{"formula": "RbK2Cu3As2", "sg": "R-3m", "xc": "r²SCAN", "energy of formation [eV/atom]": -0.4}